DFT results

TaCa₂CsO₅ (Immm); CAM-B3LYP; calculated E_gap: 7.98 eV
CdPb₄STe₄ (R-3m), at 6 GPa; r²SCAN; V/N: 28.6 Å^3/atom
PbBa₂Ge (C2); GGA-PBEsol; N(E) within ~0.4 eV of EF: 0.507 states/eV per atom; maximum phonon frequency at Γ (simulation cell): 145.1 cm^-1
GaIn₂BSb₂P₂ (Pmm2); optB88-vdW (remark: doubtful: it includes the strain energy of another functional's geometry); ΔH_mix relative to In₂GaBSb₄ (Pmm2) and In₂GaBP₄ (Pmm2): 79.22 meV/atom